Computed values

Task: estimate the transition-state theory on r²SCAN+rVV10 (no better than guessing on published processes) result for the initial uptake of (1-ethyl-1,4-cyclohexadiene)(ethylbenzene)ruthenium after the inhibitor acetic acid (100 Pa; a layer with a one-molecule gap in each cell wherever it stays) on bare TiN(100) versus amorphous Si3N4 with 4.3 NH2 and 4.3 NH per nm² (precursor at 10 Pa) (remark: this method missed its lab check on sticking probabilities; first steps on ideal surfaces, not a film's selectivity; one patch of a glass that a learned potential made; the slab has a lower form; this approach missed its lab check on selectivity; uptake on Si3N4 is rough; uptake on TiN(100) is rough).
Answer: log10 of the uptake rate on TiN(100) over that on Si₃N₄ at 150 °C -8.0, log10 of the uptake rate on TiN(100) over that on Si₃N₄ at 250 °C -7.7 and log10 of the uptake rate on TiN(100) over that on Si₃N₄ at 350 °C -7.5